r2SCAN predicts that tetragonal FeNi$_{5}$Pt$_{2}$ [I4/mmm] has a resistivity times mean free path along worst axis of 12.9 ×10⁻¹⁶ Ω m² and a spin polarisation of current of 60 %.
r2SCAN predicts that tetragonal MgIr$_{2}$Ga [P4/mmm] has a resistivity times mean free path along worst axis of 11.0 ×10⁻¹⁶ Ω m².
r2SCAN predicts that hexagonal Sc$_{3}$IrGa$_{3}$Si$_{2}$ [P$\bar{6}$2m] has a resistivity times mean free path along worst axis of 34.3 ×10⁻¹⁶ Ω m².
r2SCAN predicts that Sc4In [I4/m] has a resistivity times mean free path along worst axis of 26.7 ×10⁻¹⁶ Ω m² and a spin polarisation of current of 2 %.
r2SCAN predicts that V3Te4 [C2/m] has a resistivity times mean free path along worst axis of 59.9 ×10⁻¹⁶ Ω m² and a spin polarisation of current of 84 %.
r²SCAN+rVV10 predicts that orthorhombic Pd$_{2}$RuTe$_{6}$ [Pnnm] has a resistivity times mean free path along worst axis of 40.7 ×10⁻¹⁶ Ω m².
r2SCAN predicts that tetragonal Y$_{5}$As$_{4}$S [I4/m] has a resistivity times mean free path along worst axis of 33.0 ×10⁻¹⁶ Ω m².
r2SCAN predicts that monoclinic Mg$_{8}$InGa$_{2}$ [C2/m] has a resistivity times mean free path along worst axis of 15.8 ×10⁻¹⁶ Ω m².
r2SCAN gives Th2AuSi3 [P-6m2] a resistivity times mean free path along worst axis of 44.4 ×10⁻¹⁶ Ω m².
r2SCAN gives hexagonal BaRhZn [P$\bar{6}$m2] a resistivity times mean free path along worst axis of 53.1 ×10⁻¹⁶ Ω m².
r2SCAN predicts that orthorhombic Pt$_{2}$In$_{2}$Ga [Immm] has a resistivity times mean free path along worst axis of 18.7 ×10⁻¹⁶ Ω m².
r²SCAN+rVV10 gives tetragonal BaPdAs [I4$_{1}$md] a resistivity times mean free path along worst axis of 37.0 ×10⁻¹⁶ Ω m².
r2SCAN gives CaZrFe4Si4 [P4/mmm] a resistivity times mean free path along worst axis of 25.4 ×10⁻¹⁶ Ω m² and a spin polarisation of current of 68 %.
r²SCAN+rVV10 gives GaSiTe4 [I-4] a resistivity times mean free path along worst axis of 24.2 ×10⁻¹⁶ Ω m².
r2SCAN predicts that orthorhombic Y$_{3}$Ga$_{5}$ [Pnma] has a resistivity times mean free path along worst axis of 38.2 ×10⁻¹⁶ Ω m².
r2SCAN predicts that TiVCo2 [P4/mmm] has a resistivity times mean free path along worst axis of 14.8 ×10⁻¹⁶ Ω m² and a spin polarisation of current of 51 %.
r2SCAN gives BaMgAg2In2 [P-3m1] a resistivity times mean free path along worst axis of 66.8 ×10⁻¹⁶ Ω m².
r2SCAN gives rhombohedral La$_{3}$Ni$_{2}$Ga$_{7}$ [R$\bar{3}$m] a resistivity times mean free path along worst axis of 19.7 ×10⁻¹⁶ Ω m².
r2SCAN gives ScHf3Zn4 [Pmmm] a resistivity times mean free path along worst axis of 23.6 ×10⁻¹⁶ Ω m².
r2SCAN predicts that tetragonal Mg$_{2}$MoPd$_{9}$ [P4/mmm] has a resistivity times mean free path along worst axis of 29.1 ×10⁻¹⁶ Ω m².
r2SCAN predicts that tetragonal Y$_{2}$RhAu$_{3}$Ga$_{4}$ [P$\bar{4}$m2] has a resistivity times mean free path along worst axis of 17.1 ×10⁻¹⁶ Ω m².
r²SCAN+rVV10 gives orthorhombic BaMgBi$_{3}$ [Pbcm] a resistivity times mean free path along worst axis of 820 ×10⁻¹⁶ Ω m².
r2SCAN predicts that tetragonal V$_{4}$Ga$_{2}$N [I4$_{1}$/amd] has a resistivity times mean free path along worst axis of 49.1 ×10⁻¹⁶ Ω m² and a spin polarisation of current of -4 %.
r2SCAN predicts that rhombohedral Sc$_{2}$AuAl$_{3}$ [R$\bar{3}$m] has a resistivity times mean free path along worst axis of 12.7 ×10⁻¹⁶ Ω m² and a spin polarisation of current of -7 %.